{"compound": "clean W(110)", "system": "tetrakis(dimethylamido)hafnium adsorbed on a full inhibitor layer of butanal (bound by butanal → C4H7O* + ½ H2; 4.0 per nm²), less one molecule per cell,, in-plane cell area 1.48 nm², pressure of the gas 10 Pa", "method": "transition-state theory on r2SCAN+rVV10", "remark": "not checked against measurements; with estimated vibrations", "log10 of the equilibrium fractional coverage by the intact molecule at 250 °C, ignoring reactions": -4.7}
{"compound": "normal-density SiO2 continuous random network generated by bond switching", "system": "one N2 molecule, at the minimum-energy site of one simulation cell, centre 2.82 Å from the closest atom of the guest-free glass, closest contact N···O = 2.89 Å", "method": "PBE0-D3(BJ) on r2SCAN+rVV10 geometries", "remark": "not checked against measurements; the glass is a bond-switching model", "dissolution energy (referenced to the free gas, negative if favorable) [eV]": -0.23}